Formula & Symmetry & Functional & Result & experiment \\
\hline
Ba1 Mg6 Sn4 & P-6m2 & r2SCAN & 5p orbital population per Ba atom (occupied states) 6.0; Ba 5p-band center vs. EF (occupied states) -14.34 eV; 5s orbital population per Sn atom (occupied states) 1.7; Sn 5s-band center vs. EF (occupied states) -7.68 eV; 5p orbital population per Sn atom (occupied states) 4.1; Sn 5p-band center vs. EF (occupied states) -2.58 eV & - \\
18H-silicon carbide & - & r2SCAN & effective hole mass parallel to the ab plane 1.2 m_e; mh* along c 5.9 m_e & SiC (4H, P63mc): hole mass = 0.66 m_e (in the basal plane, 298 K), hole mass = 1.75 m_e (along c, uppermost valence band, optically detected cyclotron resonance) \\
Al2 Au1 La1 Pd1 & P4/nmm & r2SCAN & maximum ρλ over the transport axes 41.2 ×10⁻¹⁶ Ω m² & - \\
low-temperature Ag7PS6 argyrodite & - & r2SCAN & E(VB) − E(VB−1) 0.00 eV & - \\